DFT results

## gaseous Hf(OMe)4(NCMe)⁻, doublet, anion of: (acetonitrile)tetramethoxohafnium
ωB97X-D3(BJ) results
Hirshfeld spin population on the acetonitrile ligand: 0.91

## one F atom replacing one O atom in amorphous In-Ga-Zn oxide (In:Ga:Zn atomic ratio 2:1:3), at an O site originally bonded to Ga at 1.89 Å, In at 2.09 Å, In at 2.19 Å
HSE06 results
remark: a learned potential made the glass; not checked against measurements; one site in one model; may include the glass's own relaxation; includes a lasting rearrangement of the glass; in a larger cell the conduction band may take its electrons
transition level (+/-) below Ec: -1.40 eV

## gaseous Fe(CO)3(NMe3), name: tricarbonyl(trimethylamine)iron
PBE0-D3(BJ)//ωB97X-D3(BJ) results
remark: not checked against measurements; a ground state's spin is unsure
IP_ad: 6.31 eV

## amorphous In-Ga-Zn oxide (In:Ga:Zn = 2:1:1), O atom (bonded to 1 In, 1 Ga and 1 Zn; 2.76 Å from the defect) at an O vacancy holding one H (charge +1; as H on metal; the missing O was bonded to 2 In, 1 Ga and 1 Zn; nearest metals In at 2.1 Å, Zn at 2.2 Å, In at 2.2 Å, Ga at 2.5 Å and Zn at 3.0 Å)
HSE06 on r²SCAN geometries results
remark: such values missed their lab check; a learned potential made the glass
C_Q(¹⁷O): 6.03 MHz

## zinc-blende gallium antimonide (space group F4̄3m, #216), Mo on the Ga site (MoGa)
HSE06 results
remark: an unsure finite-size correction
FWHM at 300 K of the luminescence from electron capture by a centre of charge +1: 0.22 eV

## the gas-phase dissociative ionization e⁻ + RuF2(NH2) → RuF2 + NH2⁺ + 2 e⁻
ωB97M-V//ωB97X-D3(BJ) results
remark: not checked against measurements; a ground state's spin is unsure
thermodynamic energy threshold E_thr at 0 K: 13.25 eV

## amorphous InGaZnO₄ (a-InGaZnO₄), Ga atom (bonded to 4 O; 3.30 Å from the defect) at interstitial H (charge -1; as a hydroxyl; nearest metals Zn at 2.6 Å, Zn at 2.7 Å, In at 2.7 Å, Ga at 3.1 Å and Ga at 3.3 Å)
LAK on r²SCAN geometries results
remark: such values missed their lab check; a learned potential made the glass; metals trap two of the electrons, and in HSE06 such forms are almost never as stable as charge +1; includes a lasting rearrangement of the glass; the sign means little, as η is near 1
quadrupole interaction constant C_Q of the ⁷¹Ga nucleus: 15.1 MHz

## S replacing Al at the metastable configuration of the θ-CuAl₂ Σ5 (310)[001] symmetric tilt GB, one solute atom per 0.91 nm²
RPBE results
remark: not checked against measurements
Δ(2γ_int) per solute atom in the Rice-Wang model, solute at its most stable site on either fracture surface (negative = embrittling): -0.59 eV

## tetragonal (P42/nmc) ZrO2 with Ta on 6.25% of the cation sites and N on 3.12% of the anion sites, stress-free, one quasi-random Zr30Ta2O62N2 cell
PBEsol results
remark: not checked against measurements
shortest pseudocubic lattice parameter: 5.067 Å
intermediate-length cell edge in the pseudocubic setting: 5.069 Å
longest edge of the pseudocubic cell: 5.187 Å

## dissociative electron attachment to gas-phase SiF₂(OSiH₃) yielding SiF(OSiH₃)⁻ + F
B2GP-PLYP-D3(BJ)//ωB97X-D3(BJ) results
remark: not checked against measurements
thermodynamic energy threshold E_thr at 0 K: 4.38 eV

## surface-bound SiI₂N(CH₃)₂ on silicon-terminated tetragonal MoSi₂(112)
rev-vdW-DF2 results
remark: this method missed its lab check
formation energy against CH₄(g), NH₃(g), SiH₄(g), HI(g) and H₂(g): -1.94 eV

## gaseous Ir(dmae)2, name: bis(2-dimethylaminoethoxo)iridium
B2GP-PLYP-D3(BJ)//ωB97X-D3(BJ) results
remark: not checked against measurements
ionization energy without geometry relaxation: 6.03 eV
IP_ad: 5.57 eV